{"formula": "Ge-doped Cu (dilute limit, +1.5 GPa, 495 °C)", "xc": "PBEsol barriers and modes in the five-frequency model", "remark": "positive pressure is hydrostatic tension", "log10 of the solute's D in cm²/s": -13.78}
{"formula": "dilute solid solution of antimony in silver at 240 °C", "xc": "PBEsol barriers and modes in the five-frequency model", "log10 of the solute's D in cm²/s": -17.33}